First-principles data

| Compound | Case | Theory | Remark | Result |
|---|---|---|---|---|
| fluorosilicate glass (SiOF) with 7% F (modelled as Si36F8O68) | one Ne atom, at one cell's lowest site, centred 2.92 Å from the nearest atom of the undisturbed glass, closest contact Ne to O 2.94 Å | r2SCAN on r2SCAN+rVV10 geometries | not checked against measurements; the glass is a bond-switching model | E$_{sol}$ (vs. free gas, < 0 if bound) -0.05 eV |
| a free-standing (210) film of 4 cation layers cut from brookite (Pbca) TiO2 | indexed on a 9.2 × 5.4 × 5.1 Å cell, bare | r2SCAN+rVV10 | not checked against measurements | cation interlayer distance d_1,2, counted from the surface and averaged over the two sides of the slab 3.492 Å; cation interlayer distance d_2,3, counted from the surface and averaged over the two sides of the slab 3.476 Å |
| c-In$_2$O$_3$ | In-site Ru (Ru$_{\mathrm{In}}$), charge +2, spin 3/2, on the In site with 6 O at a mean 2.18 Å, about S6 symmetry, nucleus: Ru with 6 O at 1.96 to 1.97 Å, part of the defect and with the most spin | PBEsol on HSE06 geometries | - | spin density integrated over the atom's Voronoi cell 1.883 electrons |
| surface reaction CHOH_ads → CH_ads + OH_ads at the Si/Ti-terminated (0001) surface of Ti$_5$Si$_3$ | - | rev-vdW-DF2 | this method missed its lab check; the program warned about an electronic state | E$_a$ from the adsorbed reactant 0.13 eV |